m-O2Zr, N replacing O next to the H interstitial, charge -1, spin 1/2, on the O site with 3 Zr at a mean 2.09 Å, about C1 symmetry, nucleus: O with 4 Zr at 2.14 to 2.28 Å, 2.21 Å from the atom with the most spin / HSE06 (remark: this charge is never the stable one) / ¹⁷O isotropic hyperfine coupling constant: 1.66 MHz / electron–nuclear dipolar coupling constant T for ¹⁷O (A∥ = A_iso + 2T): -5.43 MHz / oxygen-17 quadrupole coupling constant (QCC): -0.33 MHz / EFG asymmetry parameter η: 0.11 / site spin magnetisation (Voronoi-cell integration): 0.067 electrons / p-orbital spin population in the atom's PAW sphere: 0.011 electrons
rutile GeO2 (space group P4_2/mnm), Ge-site vacancy, charge -2, spin 1, about Ci symmetry, nucleus: O with 3 Ge at 1.86 to 1.93 Å, 2.55 Å from the atom with the most spin, mean of 2 alike / r²SCAN on HSE06 geometries (remark: in a test radical the isotropic part was over 25% off the all-electron value) / ¹⁷O isotropic hyperfine coupling constant: -2.61 MHz / electron–nuclear dipolar coupling constant T for ¹⁷O (A∥ = A_iso + 2T): -2.72 MHz
wurtzite OZn, Cu replacing Zn next to a Zn-site vacancy, charge -2, spin 1/2, about Cs symmetry, nucleus: O with 4 Zn at 1.96 to 1.99 Å, 4.87 Å from the atom with the most spin, mean of 2 alike / DD-PBE0 on HSE06 geometries / ¹⁷O isotropic hyperfine coupling constant: -1.21 MHz / electron–nuclear dipolar coupling constant T for ¹⁷O (A∥ = A_iso + 2T): -0.40 MHz / site spin magnetisation (Voronoi-cell integration): 0.002 electrons
α-quartz O2Si, F replacing O next to a Si-site vacancy, charge 0, spin 1/2, about C1 symmetry, nucleus: O with 1 Si at 1.65 Å, with the most spin / r²SCAN on HSE06 geometries (remark: in a test radical the isotropic part was over 25% off the all-electron value) / ¹⁷O isotropic hyperfine coupling constant: -92.4 MHz / electron–nuclear dipolar coupling constant T for ¹⁷O (A∥ = A_iso + 2T): -133 MHz
monoclinic HfO2 (space group P2_1/c), Fe replacing Hf, charge -2, spin 2, about C1 symmetry, nucleus: O with 3 Hf at 2.08 to 2.19 Å and 1 Fe at 2.31 Å, 2.31 Å from the atom with the most spin / HSE06 / ¹⁷O isotropic hyperfine coupling constant: -6.56 MHz / electron–nuclear dipolar coupling constant T for ¹⁷O (A∥ = A_iso + 2T): -1.68 MHz / oxygen-17 quadrupole coupling constant (QCC): 0.47 MHz / EFG asymmetry parameter η: 0.44 / site spin magnetisation (Voronoi-cell integration): 0.028 electrons / PAW-sphere s spin population of the atom: 0.003 electrons
InGaZnO4 (space group P2/m), F on O's site next to interstitial F, Ga and Zn ordered in rows, charge +2, spin 1, on the O site with 2 Ga and 2 Zn at a mean 1.99 Å, about C1 symmetry, nucleus: O with 1 Ga at 1.94 Å and 2 Zn at 2.05 Å, with the most spin / r²SCAN on HSE06 geometries (remark: the defect's images may have set the spin's place; in a test radical the isotropic part was over 25% off the all-electron value) / ¹⁷O isotropic hyperfine coupling constant: -41.2 MHz / electron–nuclear dipolar coupling constant T for ¹⁷O (A∥ = A_iso + 2T): -48.5 MHz
monoclinic HfO4Zr (space group Pc), O-site vacancy, polar orthorhombic phase, Hf and Zr in alternate (001) planes, charge -1, spin 1/2, on the O site with 2 Hf and 2 Zr at a mean 2.19 Å, about C1 symmetry, nucleus: O with 2 Hf at 2.11 to 2.23 Å and 2 Zr at 2.15 to 2.25 Å, 2.15 Å from the atom with the most spin / HSE06 / ¹⁷O isotropic hyperfine coupling constant: -3.72 MHz / electron–nuclear dipolar coupling constant T for ¹⁷O (A∥ = A_iso + 2T): -2.35 MHz / oxygen-17 quadrupole coupling constant (QCC): -1.45 MHz / EFG asymmetry parameter η: 0.48 / site spin magnetisation (Voronoi-cell integration): 0.035 electrons / p-orbital spin population in the atom's PAW sphere: 0.004 electrons
anatase O2Ti (space group I4_1/amd), N replacing O, charge +2, spin 1/2, about Cs symmetry, nucleus: O with 3 Ti at 1.90 to 1.98 Å, 2.69 Å from the atom with the most spin, mean of 2 alike / PBEsol on HSE06 geometries (remark: this charge is never the stable one) / ¹⁷O isotropic hyperfine coupling constant: -4.10 MHz / electron–nuclear dipolar coupling constant T for ¹⁷O (A∥ = A_iso + 2T): -3.07 MHz / oxygen-17 quadrupole coupling constant (QCC): -0.66 MHz / site spin magnetisation (Voronoi-cell integration): 0.020 electrons
A-type La2O3, F replacing O, charge 0, spin 1/2, on the O site with 6 La at a mean 2.73 Å, about C3v symmetry, nucleus: O with 4 La at 2.32 to 2.38 Å, 2.37 Å from the atom with the most spin, mean of 3 alike / PBEsol on HSE06 geometries (remark: this charge is never the stable one; the defect's images may have set the spin's place) / ¹⁷O isotropic hyperfine coupling constant: 0.42 MHz / electron–nuclear dipolar coupling constant T for ¹⁷O (A∥ = A_iso + 2T): -2.29 MHz / oxygen-17 quadrupole coupling constant (QCC): 0.82 MHz / site spin magnetisation (Voronoi-cell integration): 0.051 electrons
alpha-Al2O3, N replacing O next to the H interstitial, charge +1, spin 1/2, about C1 symmetry, nucleus: O with 4 Al at 1.86 to 1.99 Å, 2.74 Å from the atom with the most spin / DD-PBE0 on HSE06 geometries / ¹⁷O isotropic hyperfine coupling constant: -7.52 MHz / electron–nuclear dipolar coupling constant T for ¹⁷O (A∥ = A_iso + 2T): -7.08 MHz / oxygen-17 quadrupole coupling constant (QCC): 2.14 MHz / site spin magnetisation (Voronoi-cell integration): 0.038 electrons
tetragonal rutile O2Sn, N replacing O next to an O-site vacancy, charge +2, spin 1/2, about C2v symmetry, nucleus: O with 3 Sn at 2.04 to 2.07 Å, 3.45 Å from the atom with the most spin, mean of 2 alike / HSE06 / ¹⁷O isotropic hyperfine coupling constant: 0.24 MHz / electron–nuclear dipolar coupling constant T for ¹⁷O (A∥ = A_iso + 2T): -0.73 MHz / oxygen-17 quadrupole coupling constant (QCC): 6.51 MHz / EFG asymmetry parameter η: 0.18 / site spin magnetisation (Voronoi-cell integration): 0.003 electrons / p-orbital spin population in the atom's PAW sphere: 0.002 electrons
β-Ga2O3 (space group C2/m), interstitial O next to interstitial O, charge +1, spin 1/2, about C1 symmetry, nucleus: O with 1 O at 1.31 Å and 2 Ga at 2.03 to 2.08 Å, 1.31 Å from the atom with the most spin / DD-PBE0 on HSE06 geometries (remark: this charge is never the stable one) / ¹⁷O isotropic hyperfine coupling constant: -43.5 MHz / electron–nuclear dipolar coupling constant T for ¹⁷O (A∥ = A_iso + 2T): -73.4 MHz / oxygen-17 quadrupole coupling constant (QCC): -13.1 MHz / site spin magnetisation (Voronoi-cell integration): 0.397 electrons